Calculated properties

formula	symmetry	case	theory	electronic density of states near the Fermi level (within about 0.2 eV) [states/eV per atom]
Cu$_8$PdPt	P4/m	lattice parameters set to Ir$_8$PdPt values	LDA	0.425